Simulation summary

KSc2F7 in Cmmm, (110) surface; r²SCAN (remark: perhaps lowered by a distortion); surface formation energy 1.22 J/m^2
WYC2 (103) surface in Pnma; r²SCAN; surface formation energy 1.98 J/m^2
CaNdAlO4 in I4mm, (001) surface; r²SCAN (remark: may be polar); surface formation energy 1.36 J/m^2
pseudocubic Si3P4 (100) surface in P-43m; r²SCAN; surface formation energy 0.77 J/m^2